Calculated properties

Interstitial H (charge 0; spin moment 1 μB; 1.8 Å into the amorphous SiO2 from the interface; nearest its centre are H at 0.0 Å, O at 1.0 Å and O at 2.0 Å) in a stack of SiO2 on (1-100) 4H-SiC was studied in PBEsol on HSE06 geometries (remark: atoms' shifts narrowly missed their lab check; one small model of the interface; its carriers may lie in a trap of the stack's own; the H stays a proton, with its electrons on the stack's own atoms), where its initial-state O 1s binding-energy shift caused by the defect (one atom 3.3 Å from the defect's centre) equals 0.07 eV, its initial-state O 1s binding-energy shift caused by the defect (one atom 3.4 Å from the defect's centre) equals 0.11 eV, its initial-state C 1s binding-energy shift caused by the defect (one atom 3.4 Å from the defect's centre) equals -0.05 eV and its initial-state Si 2p binding-energy shift caused by the defect (one atom 3.5 Å from the defect's centre) equals 0.10 eV.
Interstitial H (charge +1; 1.2 Å into the amorphous HfO2 from the SiO2/HfO2 interface nearest the channel's lower face; nearest its centre are H at 0.0 Å, O at 1.0 Å and O at 2.4 Å) in a stack of HfO2/SiO2 bilayer on (110) silicon was studied in PBEsol on HSE06 geometries (remark: atoms' shifts narrowly missed their lab check; one small model of the interface), where its initial-state O 1s binding-energy shift caused by the defect (one atom 3.3 Å from the defect's centre) equals 0.32 eV, its initial-state O 1s binding-energy shift caused by the defect (one atom 3.6 Å from the defect's centre) equals 0.57 eV, its initial-state Si 2p binding-energy shift caused by the defect (one atom 3.7 Å from the defect's centre) equals 0.21 eV and its initial-state O 1s binding-energy shift caused by the defect (one atom 3.9 Å from the defect's centre) equals 0.23 eV.
Within PBEsol on HSE06 geometries, an O vacancy (charge +2; 0.1 Å into the amorphous HfO2 from the interface; nearest its centre are O at 1.0 Å, Hf at 2.2 Å and Hf at 2.3 Å) in a stack of amorphous HfO2 on amorphous In3GaZn2O8 (remark: atoms' shifts narrowly missed their lab check; one small model of the interface; includes a wider rearrangement of the stack; atoms move off their sites) is found to have an initial-state O 1s binding-energy shift caused by the defect (one atom 1.0 Å from the defect's centre) of 0.65 eV, an initial-state Hf 4f binding-energy shift caused by the defect (one atom 2.2 Å from the defect's centre) of 0.35 eV, an initial-state Hf 4f binding-energy shift caused by the defect (one atom 2.3 Å from the defect's centre) of 0.03 eV, an initial-state Zn 2p binding-energy shift caused by the defect (one atom 2.4 Å from the defect's centre) of 1.27 eV, an initial-state Zn 2p binding-energy shift caused by the defect (one atom 2.6 Å from the defect's centre) of 0.24 eV and an initial-state O 1s binding-energy shift caused by the defect (one atom 2.7 Å from the defect's centre) of 0.24 eV.
Within PBEsol on HSE06 geometries, interstitial H (charge +1; 0.6 Å into the amorphous InGaZnO4 from the interface; nearest its centre are H at 0.0 Å, O at 1.0 Å and O at 2.1 Å) in a stack of amorphous SiO2 on an amorphous InGaZnO4 substrate (structural model 2) (remark: atoms' shifts narrowly missed their lab check; one small model of the interface; atoms move off their sites) is found to have an initial-state O 1s binding-energy shift caused by the defect (one atom 3.5 Å from the defect's centre) of -0.04 eV, an initial-state In 3d binding-energy shift caused by the defect (one atom 3.6 Å from the defect's centre) of 0.17 eV, an initial-state O 1s binding-energy shift caused by the defect (one atom 3.6 Å from the defect's centre) of 0.13 eV and an initial-state In 3d binding-energy shift caused by the defect (one atom 3.7 Å from the defect's centre) of 0.77 eV.